Simulation summary

N on Si's site near the interface of SiO2 on Si(001), 1.5 Å into the Si from interface 2, at a site bonded to 2 O + 2 Si by DFT-HSE06 (remark: one site in one model; one charge is only metastable; a nearby site is lower; a lower state of another sort isn't counted; this method missed its lab check) → trap energy ET − EV for the -2/-3 transition, referenced to the Si valence band 1.44 eV, trap level depth Ec − Et for the -2/-3 transition, relative to Ec of silicon -0.32 eV, trap energy ET − EV for the -2/-3 transition, with respect to the a-SiO2 valence band 5.30 eV, depth of the (-2/-3) defect level below the conduction band edge of amorphous SiO2 2.17 eV
P replacing the dangling-bond Si (backed by two Si and one O) near HfSiO4 on Si(001), 0.7 Å inside the Si from interface 1, where its top (001) surface meets HfSiO4 by TASK (remark: one site in one model; one charge is only metastable; the same calculation in HSE06 missed its lab check) → trap energy ET − EV for the 0/-1 transition, referenced to the Si valence band 1.23 eV, trap energy ET − EV for the 0/-2 transition, referenced to the Si valence band 1.05 eV